{"compound": "molybdenum substituting for cobalt at the Σ5 (310)[001] symmetric tilt grain boundary in fluorite CoSi₂", "system": "solute swapped for a Co atom 0.2 Å from the plane of the boundary, one per 0.89 nm² of boundary area", "method": "r²SCAN", "remark": "not checked against measurements; a lower, rearranged form isn't counted", "segregation energy from its most stable form, off the lattice sites beside an empty Co site, in bulk CoSi2 (negative if bound) [eV]": -1.61}